DFT results

Crystal & Case & Functional & Remark & Trap charge state in equilibrium with E$_F$ at E$_v$ of 4H-SiC [e] & Stable charge state for E$_F$ at the 4H-SiC conduction band minimum [e] \\
\hline
interstitial O near SiO$_2$ on the (0001) and (000-1) faces of 4H-SiC & interface 2, 4H-SiC(000$\bar{1}$) (C face) against a-SiO$_2$, site 3.9 Å into the SiO$_2$, nearest neighbours 2 Si for charge 0 and 2 Si for charge -2 & r2SCAN meta-GGA & one site in one model; shallow levels aren't counted; includes a wider rearrangement of the stack; its rebonding leaves an atom further out short of a bond; the defect moves or rebonds away from this site; its depth differs with its charge & -1 & -2 \\